Computed values

Compound, Space group, Case, Theory, Remark, Result
AlN, -, Ni interstitial (Ni_i), DFT-HSE06, -, Ni–N nearest-neighbour bond length for charge +2 2.04 Å; Ni–N nearest-neighbour bond length for charge +1 2.00 Å; Ni–N nearest-neighbour bond length for charge 0 1.94 Å; Ni–N nearest-neighbour bond length for charge -2 1.99 Å
"F2 adsorbed on hydroxylated rutile SnO2(110), with 4.7 terminal OH and 4.7 bridging OH per nm²", -, "coverage 0.78 per nm², intact", r2SCAN+rVV10, "at best metastable, as a reacted form is lower in r2SCAN+rVV10", Bader net charge on the adsorbed molecule or its fragments -0.20 e; change in vacuum level on adsorption 0.27 eV
CaSi, "Cmcm, No. 63", interstitial Si (Si_i), DFT-r2SCAN, this method missed its lab check on diffusion in compounds; a lower path may exist; uses lower magnetic states in which it wasn't relaxed, "migration energy along a 0.61 eV; sum of defect formation energy and migration barrier along a, stoichiometric crystal at 300 °C 3.17 eV; b-axis migration barrier 0.77 eV; b-axis diffusion activation energy, E_f + E_m, stoichiometric crystal at 300 °C 3.34 eV; migration barrier along c 0.38 eV; Q∥c (formation plus migration), stoichiometric crystal at 300 °C 2.94 eV"
alpha-Ga2O3, "R-3c, No. 167", W substituting for Ga (W_Ga), DD-RSH-CAM, -, W–O nearest-neighbour bond length for charge 0 2.07 Å; off-center displacement of W (charge state 0) 0.06 Å
Be-doped rock-salt MgO (4 Be replacing Mg in 16 formula units), -, "one quasi-random cell, (111) film at -2% biaxial strain, space group P1, pseudocubic axes a ≤ b ≤ c, single domain at 0 K and fixed strain", r2SCAN+rVV10 with PBEsol's Born charges and ε∞, "not checked against measurements; for one orientation of the dopants; r2SCAN+rVV10 missed a lab check of how strain shifts anatase's soft mode; r2SCAN+rVV10 misses the rise in permittivity seen in real (Be,Mg)O films", "polarisation response to a 1 MV/cm field normal to the film, in the more polarisable sense 0.79 μC cm⁻²; out-of-plane W_st at 1 MV/cm (softer field polarity) 0.40 J/cm³"
HI* + F* → HF* + I* on W(110), -, -, harmonic transition-state theory on optB88-vdW//rev-vdW-DF2, the same calculation in rev-vdW-DF2 missed its lab check on barriers, "log10 of the forward rate coefficient in s⁻¹ per surface site at 200 °C, for unit coverages of the reactants 11.7; log10 of the forward rate coefficient in s⁻¹ per surface site at 300 °C, for unit coverages of the reactants 11.9; log10 of the forward rate coefficient in s⁻¹ per surface site at 400 °C, for unit coverages of the reactants 12.0; log10(k_rev/s⁻¹) at 300 °C, per site at unit coverages 5.4"
reaction MoH2(EtCp)* → MoH2* + (EtCp)* on Mo(110), -, -, harmonic transition-state theory on optB88-vdW//rev-vdW-DF2, the same calculation in rev-vdW-DF2 missed its lab check on barriers; a much lower path may exist; DFT didn't follow the whole path, "log10 of the rate constant of the forward reaction in s⁻¹ at 200 °C -2.7; log10 of the rate constant of the forward reaction in s⁻¹ at 300 °C 0.0; log10 of the rate constant of the forward reaction in s⁻¹ at 400 °C 1.9; log10(k_rev/s⁻¹) at 300 °C, per site at unit coverages 0.8"
cubic Laves phase CuBe2, -, -, r2SCAN with spin–orbit coupling, not checked against measurements, "total Fermi surface area, summed over both spins 22.9 Å⁻²; mean Fermi velocity v_F 9.40 ×10⁵ m/s; density of states at the Fermi level 0.140 states/(eV atom)"